Calculated properties

α-cristobalite SiO₂(101) with a single-silanol density of 4.9 nm⁻², loss peak (mostly the O-H stretch of weakly hydrogen-bonded OH bonded to Si) in the infrared difference spectrum (after less before, reacting groups only, field normal to the surface, 20 cm-1 line width) of the step O-HfCl3* + H2S → O-HfCl2(SH)* + HCl (earlier: HfCl4 binds at O-H and loses Cl as HCl), 1.6 nm² supercell by r2SCAN+rVV10 (remark: not checked against measurements; the product may have lower forms) => equivalent single-line IR intensity of the bleach (peak-height basis, per cell) 110 km/mol
fully H-covered Si(111) surface (one terminal H per first-layer Si), loss peak (mostly the Si-H stretch of SiH bonded to three Si) in the infrared difference spectrum (after less before, reacting groups only, field normal to the surface, 20 cm-1 line width) of the step Si-H* + HfCl4 → Si-HfCl3* + HCl, 1.2 nm² supercell by r2SCAN+rVV10 (remark: not checked against measurements; this method's intensities are noisy on Si and Ge, and weak ones by twofold or more; the product may have lower forms) => equivalent single-line IR intensity of the bleach (peak-height basis, per cell) 15 km/mol
hydroxyl-covered (0001) face of alpha-Al₂O₃ with 15.3 bridged OH groups/nm², loss peak (mostly the O-H stretch of OH bonded to two Al) in the infrared difference spectrum (after less before, reacting groups only, field normal to the surface, 20 cm-1 line width) of the step O-H* + SiCl4 → O-SiCl3* + HCl, 1.4 nm² supercell by r2SCAN+rVV10 (remark: not checked against measurements; the product may have lower forms) => equivalent single-line IR intensity of the bleach (peak-height basis, per cell) 37 km/mol
β-Si₃N₄(0001) with NH₂ and NH coverages of 6.0 and 6.0 nm⁻², loss peak (mostly the Mo-N stretch of N bonded to Mo and Si) in the infrared difference spectrum (after less before, reacting groups only, field normal to the surface, 20 cm-1 line width) of the step N-MoCl4* + NH3 → N-MoCl3(NH2)* + HCl (earlier: MoCl5 binds at N-H and loses Cl as HCl; one surface proton had also moved), 1.5 nm² supercell by r2SCAN+rVV10 (remark: not checked against measurements; the product may have lower forms) => equivalent single-line IR intensity of the bleach (peak-height basis, per cell) 120 km/mol